1. amorphous Zn65Al14Si13Sn8 oxide: r2SCAN (remark: a learned potential made the glass) static dielectric constant 10.9
2. glassy Hf–La–Si–Ba–O–N (21.6 at.% Hf, 10.4 at.% La, 3 at.% Si, 2.2 at.% Ba, 53.9 at.% O and 8.8 at.% N): r²SCAN with HSE06's shift (remark: a learned potential made the glass) computed Tauc gap 4.14 eV, refractive index at 633 nm 2.100
3. glassy GaGeSe (atomic ratio Ga:Ge:Se = 19:28:53): r²SCAN with HSE06's shift (remark: a learned potential made the glass; this method failed a lab check: Tauc gap, between like materials) computed Tauc gap 1.13 eV
4. glassy Ga–Zn–In–O (16.8 at.% Ga, 15.1 at.% Zn, 11.2 at.% In and 57 at.% O): r²SCAN with HSE06's shift (remark: a learned potential made the glass) refractive index at 633 nm 2.015
5. glassy Ti–Ta–Ba–O (24.5 at.% Ti, 6.3 at.% Ta, 2.3 at.% Ba and 66.9 at.% O): r²SCAN with HSE06's shift (remark: a learned potential made the glass) computed Tauc gap 4.10 eV, refractive index at 633 nm 2.314
6. glassy Ti–Ge–Al–O (25.4 at.% Ti, 5.1 at.% Ge, 3.4 at.% Al and 66.1 at.% O): r²SCAN+rVV10 (remark: a learned potential made the glass) density 3.905 g/cm³, Young's modulus 109 GPa, mean coordination of the cations 5.23, mean bond length 1.906 Å, formation energy -3.04 eV/atom
7. glassy Ti–La–Nb–O (22.2 at.% Ti, 6.7 at.% La, 4.7 at.% Nb and 66.3 at.% O): r²SCAN with HSE06's shift (remark: a learned potential made the glass) computed Tauc gap 4.21 eV, refractive index at 633 nm 2.281
8. glassy GeSbSe (atomic ratio Ge:Sb:Se = 16:34:50): r²SCAN+rVV10 (remark: a learned potential made the glass) density 5.149 g/cm³, Young's modulus 23.4 GPa, mean coordination 2.71, mean bond length 2.601 Å, formation energy -0.126 eV/atom
9. amorphous Ge42Ga23Se35: r2SCAN (remark: a learned potential made the glass) static dielectric constant 18.3
10. glassy Si–Al–Zn–O (25.7 at.% Si, 7.7 at.% Al, 1.8 at.% Zn and 64.8 at.% O): r²SCAN+rVV10 (remark: a learned potential made the glass) density 2.438 g/cm³, Young's modulus 74.6 GPa, mean coordination of the cations 4.02, mean bond length 1.672 Å, formation energy -2.93 eV/atom
11. amorphous Co53B25Fe22: r2SCAN (remark: a learned potential made the glass) density 7.919 g/cm³, mean coordination 12.0, mean bond length 2.396 Å, formation energy -0.00845 eV/atom
12. glassy La–Al–Sr–O–N (23 at.% La, 12.6 at.% Al, 7.8 at.% Sr, 47.6 at.% O and 9.1 at.% N): r²SCAN+rVV10 (remark: a learned potential made the glass) density 5.187 g/cm³, Young's modulus 76.9 GPa, mean coordination of the cations 5.50, mean bond length 2.352 Å, formation energy -3.09 eV/atom
13. glassy GaGeSe (atomic ratio Ga:Ge:Se = 23:28:49): r²SCAN with HSE06's shift (remark: a learned potential made the glass) refractive index at 1550 nm 3.561
14. glassy Zn–Zr–Ga–O (27.8 at.% Zn, 10.8 at.% Zr, 4.8 at.% Ga and 56.6 at.% O): r²SCAN with HSE06's shift (remark: a learned potential made the glass) refractive index at 633 nm 2.039
15. glassy In–Sn–Si–O (12.8 at.% In, 12.1 at.% Sn, 10.6 at.% Si and 64.5 at.% O): r2SCAN (remark: a learned potential made the glass) static dielectric constant 12.0
16. amorphous Sn68Ga21Zn11 oxide: r²SCAN with HSE06's shift (remark: a learned potential made the glass) refractive index at 633 nm 2.059
17. glassy La–Ti–Si–O (22.2 at.% La, 10.7 at.% Ti, 4.1 at.% Si and 63 at.% O): r²SCAN with HSE06's shift (remark: a learned potential made the glass) computed Tauc gap 4.76 eV, refractive index at 633 nm 2.065
18. glassy Al–La–O (30.8 at.% Al, 9.2 at.% La and 60 at.% O): r2SCAN (remark: a learned potential made the glass) static dielectric constant 12.9
19. glassy Ta–Ti–Hf–O (18.5 at.% Ta, 8.5 at.% Ti, 3.3 at.% Hf and 69.7 at.% O): r²SCAN+rVV10 (remark: a learned potential made the glass) density 6.866 g/cm³, Young's modulus 95.8 GPa, mean coordination of the cations 5.69, mean bond length 1.972 Å, formation energy -3.15 eV/atom
20. glassy Hf–Al–La–Zr–O (16.5 at.% Hf, 9.3 at.% Al, 5.4 at.% La, 4.7 at.% Zr and 64.2 at.% O): r²SCAN with HSE06's shift (remark: a learned potential made the glass) computed Tauc gap 5.56 eV, refractive index at 633 nm 2.016
21. amorphous Si61Mg39 oxide: r2SCAN (remark: a learned potential made the glass) formation energy -2.913 eV/atom
22. glassy GeTeSe (atomic ratio Ge:Te:Se = 19:44:37): r²SCAN with HSE06's shift (remark: a learned potential made the glass; this method failed a lab check: Tauc gap, between like materials) computed Tauc gap 1.00 eV
23. glassy Al–La–Si–Hf–O (19.7 at.% Al, 7.6 at.% La, 7.6 at.% Si, 3 at.% Hf and 62.1 at.% O): r²SCAN+rVV10 (remark: a learned potential made the glass) density 4.302 g/cm³, Young's modulus 105 GPa, mean coordination of the cations 4.98, mean bond length 2.008 Å, formation energy -3.34 eV/atom
24. glassy Hf–Al–Si–Nb–O (16.9 at.% Hf, 7.1 at.% Al, 6.1 at.% Si, 3.7 at.% Nb and 66.1 at.% O): r2SCAN (remark: a learned potential made the glass) static dielectric constant 14.3